Computed values

HfGa$_2$Al$_3$ (P$\bar{4}$m2) | HSE06 | calculated band gap: 0.00 eV
Ti$_2$Rh$_2$AsP (P$\bar{4}$m2), lattice fixed to that of Zr$_2$Rh$_2$AsP | HLE16 | calculated band gap: 0.56 eV